Computed values

At the DFT-r2SCAN level, a regular As-As bond with added NH near the interface of Al2O3 on As-terminated In0.5Ga0.5As(001) (1.2 Å inside the In$_{0.5}$Ga$_{0.5}$As from interface 1, where its top As-terminated (001) surface meets Al$_{2}$O$_{3}$) (remark: one site in one model; a lower structure may be missing; includes a wider rearrangement of the stack; not checked against measurements) shows a passivation reaction energy (negative if exothermic) exchanging atoms with N2 molecules and H2 molecules (Fermi level at mid-gap of In0.5Ga0.5As) of 0.00 eV and a passivation reaction energy (negative if exothermic) from NH3, releasing H2 (Fermi level at mid-gap of In0.5Ga0.5As) of 0.99 eV. At the DFT-r2SCAN level, a Ge dangling bond (backed by three O) with added NH2 near the interface of GeO2 on Ge(001) (a-GeO$_{2}$ side of interface 2, d = 3.6 Å) (remark: one site in one model; a nearby site is lower; a lower state of another sort isn't counted; the site was built around H, so may be tight; a lower structure may be missing; not checked against measurements) shows a passivation reaction energy (negative if exothermic) exchanging atoms with N2 molecules and H2 molecules (Fermi level at mid-gap of Ge) of -2.08 eV and a passivation reaction energy (negative if exothermic) from NH3, releasing 1/2 H2 (Fermi level at mid-gap of Ge) of -1.09 eV.